r2SCAN+rVV10 predicts that Cs2LiYF6 (space group Fm-3m, no. 225) has a volume of 16.6 Å³/atom.